DFT results

SevenNet-0 (machine-learned potential) gives orthorhombic SrAg2GeO4 [#23] a formation energy from the elements of -1.43 eV atom⁻¹.

In the lab, ZnSnAs2 (I-42d) shows a formation enthalpy of -58.6 kJ/mol. PET-OMAD-S (machine-learned potential) gives orthorhombic zinc tin diarsenide [#40] a formation energy from the elements of -0.13 eV atom⁻¹.

r²SCAN gives Al4Sb3Se [Cmmm] a formation energy from the elements of -0.09 eV atom⁻¹.

GGA-PBEsol gives tetragonal MgLaAgSn2 [#119] a formation energy from the elements of -0.49 eV atom⁻¹.

GGA-PBEsol gives TlNiAlF6 [P312] a formation energy from the elements of -2.49 eV atom⁻¹.

HSE predicts that MnCrP2 [P63/mmc] (remark: doubtful) has a formation energy from the elements of -0.34 eV atom⁻¹.

LDA gives tetragonal Au3AgIn5 [#119] a formation energy from the elements of -0.15 eV atom⁻¹.

r²SCAN gives tetragonal Sr3Lu2O5Te [#123] a formation energy from the elements of -3.17 eV atom⁻¹.

r²SCAN gives orthorhombic La2NiAs [#62] a formation energy from the elements of -1.01 eV atom⁻¹.

GGA-PBEsol predicts that monoclinic Ca2MoO5 [#5] has a formation energy from the elements of -2.64 eV atom⁻¹.

Experimentally, BaTiO3 (P4mm) has a formation enthalpy of -1659.8 kJ/mol (298 K). TPSS gives tetragonal barium titanium oxide [#87] (remark: doubtful: it includes the strain energy of another functional's geometry) a formation energy from the elements of -3.01 eV atom⁻¹.

BEEF-vdW gives trigonal LiSmAu2P2 [#164] (remark: doubtful: it includes the strain energy of another functional's geometry) a formation energy from the elements of -0.63 eV atom⁻¹.

PET-OMAD-S (machine-learned potential) gives monoclinic Ga8In4AsPSb10 [#8] a formation energy from the elements of -0.09 eV atom⁻¹.

PET-OMat-S (machine-learned potential) gives orthorhombic ZrVTi2Si4 [#47] a formation energy from the elements of -0.44 eV atom⁻¹.

vdW-DF-cx predicts that LiLuTe2 [R-3m] (remark: doubtful: it includes the strain energy of another functional's geometry) has a formation energy from the elements of -1.28 eV atom⁻¹.

MACE-MPA-0 (machine-learned potential) predicts that TlLiIrCl6 [P312] (remark: doubtful: it relaxed to a cell whose proportions differ from the given one's by over 8%) has a formation energy from the elements of -1.02 eV atom⁻¹.

vdW-DF-cx gives tetragonal Ti3Ru5 [#123] (remark: doubtful: it includes the strain energy of another functional's geometry) a formation energy from the elements of -0.34 eV atom⁻¹.

HSE predicts that tetragonal Nb2TaAl [#123] (remark: doubtful: it includes the strain energy of another functional's geometry) has a formation energy from the elements of -0.23 eV atom⁻¹.

BEEF-vdW gives rhombohedral Mg4PdZn2 [#166] a formation energy from the elements of -0.24 eV atom⁻¹.

r²SCAN+rVV10 predicts that trigonal Al3B3Sb4As2 [#156] (remark: doubtful: it includes the strain energy of another functional's geometry) has a formation energy from the elements of 0.17 eV atom⁻¹.

HSE gives monoclinic Sr2SnH8 [#12] (remark: doubtful: it includes the strain energy of another functional's geometry) a formation energy from the elements of -0.13 eV atom⁻¹.

RPA@PBEsol gives Fe3Zn [Fm-3m] (remark: doubtful: it includes the strain energy of another functional's geometry) a formation energy from the elements of 0.02 eV atom⁻¹.

r²SCAN+D3(BJ)-ATM+SOC predicts that triclinic C14H4Br6N4 [#2] has a formation energy from the elements of 0.03 eV atom⁻¹.

PET-OMat-S (machine-learned potential) predicts that orthorhombic Hf2ZrVN4 [#47] has a formation energy from the elements of -1.59 eV atom⁻¹.